Computed values

r²SCAN run on InScCaMg (F-43m, No. 216) finished: E_form = -0.32 eV/atom
r²SCAN run on NbTa2LiO8 (Cm, No. 8) finished: one-third of the trace of the high-frequency dielectric tensor = 4.274, orientationally averaged refractive index in the long-wavelength limit = 2.067
BLYP run on GaCo2Ge2 (P-3m1, No. 164) finished: volume per atom = 15.0 Å³/atom
HSE06 run on Ba2PdPtH8 (C2/m) (remark: without LO-TO splitting) finished: highest phonon wavenumber at q = 0 (without LO–TO splitting) = 2129 1/cm
HSE06 run on Si3GeO8 (Pmmm, No. 47) finished: computed minimum vertical band gap = 6.217 eV
HSE06 run on TaLuO4 (C2/c, No. 15), on the lattice of LaTaO4 finished: computed Eg = 5.72 eV
PET-MAD-S 1.6 (machine-learned potential) run on SnGe12Si3 (P3m1, No. 156), -1.5% biaxial strain in the (0001) plane finished: lowest ω_opt(Γ) (< 0 if imaginary) = 28.48 1/cm
PET-OMat-S (machine-learned potential) run on Sc4MgC2S (P-6m2, No. 187) finished: K0 = 72 GPa
r2SCAN+SOC run on GeSi5C2 (Pmm2, No. 25), +3.6% uniaxial strain along [100], other dimensions held finished: computed Eg = 0.00 eV
TPSS run on SiBr4 (I-43m, No. 217) finished: computed Eg = 4.60 eV
r²SCAN run on CdB2PbO6 (R-3), +2.4% biaxial strain in the (10-10) plane finished: static dielectric constant = 11.4
r2SCAN+D3(BJ)-ATM run on BeRb2Cs2AsP (R3m, No. 160), +0.75% biaxial strain in the (0001) plane (remark: without LO-TO splitting) finished: highest phonon wavenumber at q = 0 (without LO–TO splitting) = 836 1/cm
PBEsol run on Al2MgSeS3 (Cm, No. 8) finished: E_form = -1.12 eV/atom
r²SCAN run on HgMg3O4 (P4/mmm, No. 123) finished: density ρ = 6.325 g/cm³, average nearest-neighbour interatomic distance = 2.087 Å, lattice constant a = 3.131 Å, lattice constant c = 9.037 Å, mean Hg-site bond distance (CN = 6) = 2.307 Å
PBEsol run on Al4NP2As (Pm, No. 6) finished: E_form = -0.59 eV/atom
r²SCAN run on MgCd3S2Se2 (R3m) (remark: without LO-TO splitting) finished: highest phonon wavenumber at q = 0 (without LO–TO splitting) = 320 1/cm
HSE06 run on eta-Sn4Au (Ccce, No. 68), +3% uniaxial strain along [100], other dimensions held (remark: doubtful) finished: strain energy = 6.295 meV per atom
PBEsol run on BaZnGa2Al (I-4m2) finished: E_form = -0.39 eV/atom
TASK run on MgLu2O4 (Fd-3m) finished: directional harmonic mean hole mass ⟨1/mh*⟩⁻¹ = 1.341 m_e
r²SCAN run on NbTi2HfN4 (P3m1, No. 156) finished: computed Eg = 0.00 eV
M05-2X run on GaScN2 (R-3m, No. 166) finished: computed Eg = 5.57 eV
optB86b-vdW run on Au3Pt (P4/mmm, No. 123) finished: computed Eg = 0.00 eV
HSE06 run on AuCo7 (Fm-3m, No. 225) finished: E_form = -0.10 eV/atom
PET-OMat-S+D3(BJ) (machine-learned potential) run on SnSi5C6 (P3m1, No. 156), -2.4% biaxial strain in the (0001) plane finished: volume per atom = 10.7 Å³/atom
OFR2 run on AgTi2H2 (I4/mmm, No. 139), on the lattice of Ti2FeH2 finished: density of states N(E) averaged over approximately EF ± 0.2 eV = 0.955 states/eV per atom
r²SCAN run on BiScS (P4/nmm, No. 129) (remark: without LO-TO splitting) finished: highest phonon wavenumber at q = 0 (without LO–TO splitting) = 312 1/cm
PBEsol run on Rh3As2 (P-4m2, No. 115) finished: density of states N(E) averaged over approximately EF ± 0.4 eV = 0.579 states/eV per atom, highest Gamma-point phonon wavenumber of the calculated cell = 287.2 1/cm
LDA run on Zn3Cd3S4Se2 (P3m1, No. 156) finished: volume per atom = 22.3 Å³/atom
r2SCAN+SOC run on rock-salt TaC (Fm-3m, No. 225) finished: computed Eg = 0.00 eV
r²SCAN run on Sn4InCo (P4/mmm, No. 123) finished: density ρ = 7.306 g/cm³, average nearest-neighbour interatomic distance = 2.772 Å, lattice constant a = 4.477 Å, lattice constant c = 7.356 Å, mean In-site bond distance (CN = 8) = 3.111 Å
r²SCAN run on Ca2V2O7 (P-1), +3% uniaxial strain along [010] finished: maximum first-shell bond length around vanadium = 2.053 Å, mean lateral strain ε_lat = -0.436 %
HSE06 run on NiRh2YB (P4/mmm, No. 123) (remark: without LO-TO splitting) finished: highest phonon wavenumber at q = 0 (without LO–TO splitting) = 501 1/cm